[MACE-MPA-0 (machine-learned potential)] tetragonal SnSiO4 in No. 82, +1.5% (001) biaxial strain: elastic strain energy = 0.843 meV/atom, mean in-plane stress σ_∥ (positive = tensile) = 0.481 GPa